| Compound | Space group | System | Method | Remark | Result | experiment |
|---|---|---|---|---|---|---|
| CdNbNi2 | P4/mmm, tetragonal | - | r2SCAN | - | DOS within ~0.2 eV of EF 0.692 states/eV per atom | - |
| WPt3 | Pm-3m, cubic | on the lattice of WNi3 | HSE06 | - | calculated VBM–CBM gap 0.0 eV | - |
| Au2Sn | I4/mmm | - | HSE12+SOC | doubtful | mean carrier speed at the Fermi energy 13.06 10⁵ m/s | - |
| Na2InGaH4 | Amm2, orthorhombic | +0.8% uniaxial strain along [001] | GW (G₀W₀@r2SCAN) | - | calculated VBM–CBM gap 2.0 eV | - |
| Zr2BTe | R-3m | - | HSE06 | - | mean atomic volume 19 Å³/atom | - |
| NiGaAs | F-43m, cubic | - | PBEsol | - | C44 37.29 GPa; direction-averaged Drude plasma frequency 5.288 eV; mean ρ0 × λ over crystal directions 12.73 10⁻¹⁶ Ω m²; Poisson's ratio (Voigt–Reuss–Hill average) 0.374; longitudinal acoustic velocity (polycrystalline average) 4.754 km s⁻¹; isotropic aggregate VS 2.135 km s⁻¹ | - |
| GaTaO4 | F-43m | - | PET-OMAD-S (machine-learned potential) | - | lowest zone-centre optic mode frequency (negative when imaginary) 13.63 cm-1 | - |
| HfZr3Ir4As4 | P-43m, cubic | - | HSE06 | - | electron band mass 0.14 m_0 | - |
| BaTiAs2 | P6_3/mmc, hexagonal | +2.4% biaxial strain in the (0001) plane | PBEsol | without LO-TO splitting | top zone-centre optical mode 242 cm-1 | - |
| Al4NP2As | P-4m2, tetragonal | - | AM05 | - | mean atomic volume 18 Å³/atom | - |
| LaPd | Cmcm, orthorhombic | - | r2SCAN+SOC | - | ΔEf -0.9 eV atom⁻¹ | formation enthalpy -150 kJ/mol (298 K, high temperature calorimetry) |
| PtSbTe | Pmn2_1, orthorhombic | - | HISS | - | mean atomic volume 24 Å³/atom | - |